{"compound": "F on O's site in amorphous In-Ga oxide (In:Ga = 3:1)", "system": "at an O site originally bonded to Ga at 1.84 Å, Ga at 1.98 Å, In at 2.24 Å, In at 2.43 Å", "method": "HSE", "remark": "a learned potential made the glass; not checked against measurements; one site in one model", "Fermi level, counted upwards from the conduction band minimum, at which the ion takes two electrons and parts into a neutral O vacancy and a distant ion (charge +1) [eV]": 0.95}
{"compound": "one F atom replacing one O atom in amorphous In-Ga-Zn oxide (In:Ga:Zn atomic ratio 5:1:6)", "system": "at the oxygen site with four zinc nearest neighbours at 1.91, 1.93, 1.94 and 1.98 Å prior to defect formation", "method": "HSE06 (relaxed in HSE06)", "remark": "a learned potential made the glass; not checked against measurements; one site in one model", "Fermi level, counted upwards from the conduction band minimum, at which the ion takes two electrons and parts into a neutral O vacancy and a distant ion (charge +1) [eV]": 0.45}
{"compound": "F on O's site in amorphous InGaZnO4 of low density (5.53 g/cm³)", "system": "at an O site originally bonded to Zn at 2.07 Å, In at 2.09 Å, In at 2.15 Å, Zn at 2.17 Å", "method": "HISS", "remark": "a learned potential made the glass; not checked against measurements; one site in one model", "Fermi level, counted upwards from the conduction band minimum, at which the ion takes two electrons and parts into a neutral O vacancy and a distant ion (charge +1) [eV]": -0.16}
{"compound": "one Cl atom replacing one O atom in amorphous In-Ga-Zn oxide (In:Ga:Zn atomic ratio 1:1:2)", "system": "where the host O had one 1.97 Å bond to Zn and three bonds to In of 2.12, 2.17 and 2.30 Å", "method": "HSE", "remark": "a learned potential made the glass; not checked against measurements; one site in one model; includes a lasting rearrangement of the glass", "Fermi level, counted upwards from the conduction band minimum, at which the ion takes two electrons and parts into a neutral O vacancy and a distant ion (charge +1) [eV]": 0.18}
{"compound": "one F atom replacing one O atom in amorphous In-Ga-Zn oxide (In:Ga:Zn atomic ratio 1:2:1)", "system": "O site, d(Ga–O) = 1.85, 1.86 Å and d(In–O) = 2.22 Å in the defect-free cell", "method": "HISS", "remark": "a learned potential made the glass; not checked against measurements; one site in one model", "Fermi level, counted upwards from the conduction band minimum, at which the ion takes two electrons and parts into a neutral O vacancy and a distant ion (charge +1) [eV]": 0.48}
{"compound": "chlorine substituting for oxygen in amorphous indium gallium oxide with In:Ga = 1:5", "system": "Ga–O bond distances of 1.84, 1.84 and 1.92 Å at this oxygen site before the defect is introduced", "method": "DD-PBE0", "remark": "a learned potential made the glass; not checked against measurements; one site in one model; includes a lasting rearrangement of the glass", "Fermi level, counted upwards from the conduction band minimum, at which the ion takes two electrons and parts into a neutral O vacancy and a distant ion (charge +1) [eV]": -0.14}
{"compound": "one F atom replacing one O atom in amorphous In-Ga-Zn oxide (In:Ga:Zn atomic ratio 3:1:1)", "system": "where the host O had one 1.83 Å bond to Ga and two bonds to In of 2.07 and 2.20 Å", "method": "HISS", "remark": "a learned potential made the glass; not checked against measurements; one site in one model", "Fermi level, counted upwards from the conduction band minimum, at which the ion takes two electrons and parts into a neutral O vacancy and a distant ion (charge +1) [eV]": -0.01}
{"compound": "one Cl atom replacing one O atom in amorphous In-Ga-Zn oxide (In:Ga:Zn atomic ratio 1:3:2)", "system": "where the host O had one 1.82 Å bond to Ga and three bonds to Zn of 1.99, 2.00 and 2.02 Å", "method": "HISS", "remark": "a learned potential made the glass; not checked against measurements; one site in one model", "Fermi level, counted upwards from the conduction band minimum, at which the ion takes two electrons and parts into a neutral O vacancy and a distant ion (charge +1) [eV]": -0.38}
{"compound": "F on O's site in amorphous In-Ga oxide (In:Ga = 2:1)", "system": "at an O site originally bonded to Ga at 1.81 Å, In at 2.14 Å, In at 2.28 Å", "method": "DD-PBE0", "remark": "a learned potential made the glass; not checked against measurements; one site in one model", "Fermi level, counted upwards from the conduction band minimum, at which the ion takes two electrons and parts into a neutral O vacancy and a distant ion (charge +1) [eV]": 0.63}
{"compound": "F on O's site in amorphous Ga-Zn oxide (Ga:Zn = 5:1)", "system": "at an O site originally bonded to Ga at 1.81 Å, Ga at 1.84 Å, Zn at 2.08 Å", "method": "r²SCAN", "remark": "a learned potential made the glass; not checked against measurements; one site in one model", "Fermi level, counted upwards from the conduction band minimum, at which the ion takes two electrons and parts into a neutral O vacancy and a distant ion (charge +1) [eV]": -0.07}
{"compound": "Cl on O's site in amorphous In2O3", "system": "at an O site originally bonded to In at 2.12 Å, In at 2.15 Å, In at 2.17 Å, In at 2.47 Å", "method": "HSE", "remark": "a learned potential made the glass; not checked against measurements; one site in one model", "Fermi level, counted upwards from the conduction band minimum, at which the ion takes two electrons and parts into a neutral O vacancy and a distant ion (charge +1) [eV]": 0.50}